First-principles data

trigonal LiYSeTe [P3m1] was studied in AM05, where its hole mass (harmonic mean over directions) equals 0.359 m_e. RbH8ScN4 [P4/n] was studied in PBEsol (remark: doubtful), where its hole mass (harmonic mean over directions) equals 5.545 m_e.